A surface N atom (bonded to 2 H and Si, and to Mo of the adsorbate; donating 2 H bonds to N; 0.7 Å below the adsorbate-free surface's top heavy atom) beside intact adsorbed Mo(NMe2)4 on amorphous Si₃N₄ with NH₂ and NH surface densities of 4.3 and 4.3 nm⁻², respectively (0.86 nm⁻² coverage) was studied in r2SCAN on r2SCAN+rVV10 geometries (remark: one small patch, and a learned potential made the glass; the surface is metastable, as it has a lower form; partly dissociated, with a bond stretched by over 18%; a bond of the surface opens), where its Bader charge of N (ground state) equals -1.69 e and its Bader charge of N (with the core hole, counting its charge) equals -1.55 e.
An N atom (in C6H20HfLaN3O2; bonded to 2 C and Hf; one of 2 alike) of the adsorbed product of the step La-O-H* + Hf(NMe2)4 → La-O-Hf(NMe2)3* + HNMe2 (earlier: LaCp3 binds at O-H and loses Cp as CpH, then H2O replaces the grafted group's Cp with OH, releasing CpH (twice)) on SiO₂(101) (α-cristobalite, single SiOH: 4.9 nm⁻²) (0.61 nm⁻² coverage) was studied in r2SCAN on r2SCAN+rVV10 geometries (remark: the product may have lower forms), where its Bader charge of N (ground state) equals -1.32 e.
Within DFT (r2SCAN), a pair made of a N vacancy and H in an interstitial position in AlN (charge 0, atom: N with 4 Al at 1.86 to 1.90 Å, 2.3 Å from the defect) is found to have a Bader charge of N (ground state) of -2.38 e and a change in the Bader charge of N (from the perfect crystal) of 0.02 e.
A surface N atom (bonded to H and 3 Ga; donating an H bond to O; 1.7 Å below the surface's top heavy atom; one of 6 alike) of (OH + H)/GaN(101̄0) (one Ga-OH bond per top Ga, one N-H bond per top N) was studied in r2SCAN on r2SCAN+rVV10 geometries, where its Bader charge of N (ground state) equals -1.52 e and its Bader charge of N (with the core hole, counting its charge) equals -1.34 e.